Calculated properties

## alpha-quartz SiO2, lithium interstitial next to carbon incorporated on the oxygen sublattice, q = 0, point group C1
HSE06 at r2SCAN's lattice results
remark: further local modes may be missing
mean C–Si distance (defect C to 3 Si neighbours): 1.840 Å

## low-density a-InGaZnO4 (ρ = 5.24 g/cm³), O atom (of a hydroxyl; neighbours In at 2.14 Å (which has 5 O), In at 2.16 Å (5 O), Zn at 2.26 Å (5 O); H at 0.984 Å; 0.98 Å from the defect) at interstitial H (charge +1; as a hydroxyl; nearest metals In at 2.6 Å, Zn at 2.6 Å, Ga at 2.7 Å, In at 2.8 Å and Zn at 2.8 Å), spectral broadening 1 eV, measured ZnO peak used as the energy calibration standard
r2SCAN with half a core hole results
remark: not checked against measurements; a learned potential made the glass
peak absorption cross section at the oxygen K edge (1st peak out of 2): 0.90 Mb
oxygen K-edge photoabsorption cross section at peak 2 of 2: 1.17 Mb